gaseous WCl5(NHtBu)⁺, doublet, cation of: (tert-butylamido)pentachlorotungsten; ωB97X-D3(BJ) (remark: the ion is at best metastable); maximum Cl-W-N angle: 174 deg